According to GGA-PBE, In2CuAg5 (#25) has a density of states N(E) averaged over approximately E_F ± 0.4 eV of 0.323 states/eV per atom.
At the PBE+SOC level, a two-dimensional crystal of MoSe2 (parallel-stacked bilayer with Se in the hollow position) shows a calculated minimum vertical band gap of 1.376 eV.